Calculated properties

[r2SCAN+rVV10] polar orthorhombic (Pca21) Hf0.5Zr0.5O2 with Ca on 3.12% of the cation sites and compensating vacancies on 1.56% of the O sites, clamped to the polar phase's (001) plane at -3% biaxial strain, in its own lowest orientation, one quasi-random Zr16Hf15CaO63 cell: Q_Bader(Ca), mean = 1.57 e, Q_Bader(Hf), mean = 2.72 e, Q_Bader(Zr), mean = 2.68 e, Q_Bader(O), mean = -1.35 e
[r2SCAN+rVV10] orthorhombic antipolar HfO2 (space group No. 61, Pbca) containing calcium on 3.12% of its cation sites and charge-balancing oxygen vacancies on 1.56% of its O sites, clamped to the polar phase's (001) plane at -1% biaxial strain, in its own lowest orientation, one quasi-random Hf31CaO63 cell: Q_Bader(Ca), mean = 1.58 e, Q_Bader(Hf), mean = 2.73 e, Q_Bader(O), mean = -1.37 e
[r2SCAN+rVV10] orthorhombic antipolar ZrO2 (space group No. 61, Pbca) containing calcium on 3.12% of its cation sites and charge-balancing oxygen vacancies on 1.56% of its O sites, clamped to the polar phase's (111) plane at +2% biaxial strain, in its own lowest orientation, one quasi-random Zr31CaO63 cell: Q_Bader(Ca), mean = 1.59 e, Q_Bader(Zr), mean = 2.69 e, Q_Bader(O), mean = -1.35 e
[r2SCAN+rVV10] Ca-doped t-HfO2 (P42/nmc) with 3.12% cation substitution, 1.56% charge-compensating and 1.56% uncompensated O vacancies per O site, stress-free, one quasi-random Hf31CaO62 cell (remark: the tetragonal cell is distorted, and is tetragonal only on average): Q_Bader(Ca), mean = 1.59 e, Q_Bader(Hf), mean = 2.69 e, Q_Bader(O), mean = -1.37 e